DFT-HSE06 run on Ca2Pd3Bi (R-3m), neutral H interstitial, 24-atom cell finished: density of states within about 0.4 eV of the Fermi level = 0.348 states/eV per atom
DFT-PBEsol run on Cd4HgO5 (C2/m) finished: density of states within about 0.4 eV of the Fermi level = 0.333 states/eV per atom
DFT-r2SCAN run on C5Ta4V5W (P3m1), B_C center (site 1 of 5), doped with 5% boron finished: density of states within about 0.4 eV of the Fermi level = 0.416 states/eV per atom
DFT-r2SCAN run on CHf2Zn (P21/m), neutral V_Zn center, cell size N_atoms = 32 finished: density of states within about 0.4 eV of the Fermi level = 0.405 states/eV per atom
DFT-PBEsol run on Al3Rh (P42/mnm), Ir_Rh center, 1 in every 8 substituted finished: density of states within about 0.4 eV of the Fermi level = 0.231 states/eV per atom
r2SCAN+SOC run on CaHf3Pd12 (P4/mmm), W substituting for Hf (site 1 of 2), 1 in 6 finished: density of states within about 0.4 eV of the Fermi level = 0.281 states/eV per atom
DFT-r2SCAN run on CuAl2-type AgIn2 finished: density of states within about 0.4 eV of the Fermi level = 0.368 states/eV per atom
DFT (LDA) run on La8P4S3 (C2/m), neutral V_S center (site 1 of 2), cell size N_atoms = 30 finished: density of states within about 0.4 eV of the Fermi level = 0.704 states/eV per atom
DFT-r2SCAN run on AgAs4Ba2Cu3 (P-4m2), neutral V_As center (site 1 of 3), cell size N_atoms = 30 finished: density of states within about 0.4 eV of the Fermi level = 0.357 states/eV per atom
HSE12s run on Cu3Au-type Ir3Ti finished: density of states within about 0.4 eV of the Fermi level = 0.495 states/eV per atom
DFT (LDA) run on HfPd2P2 (P-3m1) finished: density of states within about 0.4 eV of the Fermi level = 0.550 states/eV per atom
DFT-r2SCAN run on Hf3BSe3 (P21/m) finished: density of states within about 0.4 eV of the Fermi level = 0.225 states/eV per atom